Within r2SCAN+rVV10, Mg2CdCl6 (C2/m) is found to have a hole effective mass at 19 degrees from the crystallographic a direction of 1.5 mₑ, a m* of holes at 19° from the normal to (001) of 2.9 mₑ and a hole effective mass along [010] of 4.6 mₑ.
Within DFT-r2SCAN, LaPS (Pnma) is found to have a hole eff. mass (a direction) of 1.3 mₑ, a hole effective mass along [010] of 3.3 mₑ and a hole effective mass along [001] of 12 mₑ.
trigonal ordered Mg$_{0.5}$Zn$_{0.5}$Se (P3m1) was studied in r2SCAN+rVV10, where its hole effective mass in the ab plane equals 0.99 mₑ and its hole effective mass along [001] equals 2.4 mₑ.
Within r2SCAN+rVV10, orthorhombic SrRb$_{2}$Cl$_{4}$ (Pbam) is found to have a hole effective mass along [010] of 3.1 mₑ, a hole effective mass along [001] of 4.0 mₑ and a hole eff. mass (a direction) of 7.0 mₑ.